r2SCAN predicts that Pd3Pt2Sb (space group Cmmm) has an elastic modulus c11 of 231 GPa, an elastic modulus c12 of 180 GPa, an elastic modulus c13 of 163 GPa, an elastic modulus c22 of 228 GPa, an elastic modulus c23 of 193 GPa and an elastic modulus c33 of 231 GPa.
r2SCAN predicts that Na3GaS3 (space group P21/c) has an elastic modulus c11 of 47.1 GPa, an elastic modulus c12 of 14.5 GPa, an elastic modulus c13 of 22.6 GPa, an elastic modulus c22 of 46.5 GPa, an elastic modulus c23 of 21.8 GPa and an elastic modulus c33 of 45.9 GPa.
r2SCAN predicts that magnesium pyrovanadate (Mg2V2O7) (space group C2/m) has an elastic modulus c46 of 2.1 GPa.
r2SCAN+U predicts that Sr2YMoO6 (space group C2/m) has an elastic modulus c46 of -7.6 GPa.
r2SCAN predicts that BaGe(AsO4)2 (space group C2/m) has an elastic modulus c11 of 106 GPa, an elastic modulus c12 of 56.7 GPa, an elastic modulus c13 of 27.3 GPa, an elastic modulus c22 of 229 GPa, an elastic modulus c23 of 44.6 GPa and an elastic modulus c33 of 118 GPa.
r2SCAN+rVV10 gives ZnN4H8Te (space group P21) an elastic modulus c11 of 42.9 GPa, an elastic modulus c12 of 13.2 GPa, an elastic modulus c13 of 12.4 GPa, an elastic modulus c22 of 38.4 GPa, an elastic modulus c23 of 14.0 GPa and an elastic modulus c33 of 35.9 GPa.
r2SCAN predicts that ScMg2Pd5 (space group I4/mmm) has an elastic modulus c11 of 189 GPa, an elastic modulus c12 of 87.9 GPa, an elastic modulus c13 of 112 GPa, an elastic modulus c33 of 162 GPa, an elastic modulus c44 of 74.6 GPa and an elastic modulus c66 of 66.6 GPa.
r2SCAN predicts that thallous oxalate (Tl2C2O4) (space group P21/c) has an elastic modulus c46 of 0.1 GPa.
r2SCAN gives La3Fe2In3 (space group C2/m) an elastic modulus c11 of 87.3 GPa, an elastic modulus c12 of 55.2 GPa, an elastic modulus c13 of 15.1 GPa, an elastic modulus c22 of 101 GPa, an elastic modulus c23 of 43.9 GPa and an elastic modulus c33 of 83.5 GPa.
r2SCAN+rVV10 gives scandium sesquitelluride (Sc2Te3) (space group C2/c) an elastic modulus c44 of 38.8 GPa, an elastic modulus c55 of 34.4 GPa, an elastic modulus c66 of 26.9 GPa, an elastic modulus c15 of -6.4 GPa, an elastic modulus c25 of 9.8 GPa and an elastic modulus c35 of -0.2 GPa.
r2SCAN gives Mg5Al (space group P1) an elastic modulus c45 of -0.6 GPa, an elastic modulus c46 of -0.5 GPa and an elastic modulus c56 of -0.2 GPa.
r2SCAN gives Ca3PtAl3 (space group C2/m) an elastic modulus c46 of 5.3 GPa.
r2SCAN gives LaPdZnGe2 (space group I-4m2) an elastic modulus c11 of 169 GPa, an elastic modulus c12 of 57.4 GPa, an elastic modulus c13 of 73.0 GPa, an elastic modulus c33 of 164 GPa and an elastic modulus c66 of 42.0 GPa.
r2SCAN gives La2Sc3In4 (space group P21/c) an elastic modulus c44 of 34.2 GPa, an elastic modulus c55 of 43.7 GPa, an elastic modulus c66 of 46.3 GPa, an elastic modulus c15 of -8.8 GPa, an elastic modulus c25 of -2.2 GPa and an elastic modulus c35 of 1.3 GPa.
r2SCAN gives ScCu6Si2 (space group P4/mmm) an elastic modulus c11 of 213 GPa, an elastic modulus c12 of 62.3 GPa, an elastic modulus c13 of 138 GPa, an elastic modulus c33 of 182 GPa, an elastic modulus c44 of 78.6 GPa and an elastic modulus c66 of 42.0 GPa.
r2SCAN predicts that SrMgAl4 (space group P6/mmm) has an elastic modulus c11 of 96.6 GPa, an elastic modulus c12 of 37.6 GPa, an elastic modulus c13 of 26.5 GPa, an elastic modulus c33 of 68.7 GPa and an elastic modulus c44 of 21.5 GPa.
r2SCAN+rVV10 gives C12H16Cl4N2Pd (space group C2/m) an elastic modulus c46 of 1.0 GPa.
r2SCAN+rVV10 gives C6H14CuN4O12 (space group P-1) an elastic modulus c45 of -3.6 GPa, an elastic modulus c46 of 1.2 GPa and an elastic modulus c56 of 1.6 GPa.
r2SCAN predicts that CaAl2Si3O10·2H2O (space group Cc) has an elastic modulus c46 of 2.3 GPa.
r2SCAN+rVV10 predicts that C13H15NOS2 (space group P21) has an elastic modulus c46 of 3.2 GPa.
r2SCAN predicts that Ca2Rh2Sn3 (space group C2/m) has an elastic modulus c46 of -0.7 GPa.
r2SCAN gives Sc4GaAsTe2 (space group P2/m) an elastic modulus c44 of 55.9 GPa, an elastic modulus c55 of 53.2 GPa, an elastic modulus c66 of 44.0 GPa, an elastic modulus c15 of -14.5 GPa, an elastic modulus c25 of 19.1 GPa and an elastic modulus c35 of 0.6 GPa.
r2SCAN+rVV10 gives Tl2GeS3 (space group P-1) an elastic modulus c24 of -9.2 GPa, an elastic modulus c25 of -1.9 GPa, an elastic modulus c26 of -1.2 GPa, an elastic modulus c34 of 3.9 GPa, an elastic modulus c35 of -4.1 GPa and an elastic modulus c36 of -3.0 GPa.
r2SCAN+rVV10 predicts that La8SiTe4S3 (space group R-3m) has an elastic modulus c11 of 113 GPa, an elastic modulus c12 of 34.2 GPa, an elastic modulus c13 of 52.7 GPa, an elastic modulus c33 of 103 GPa, an elastic modulus c44 of 55.3 GPa and an elastic modulus c14 of -24.3 GPa.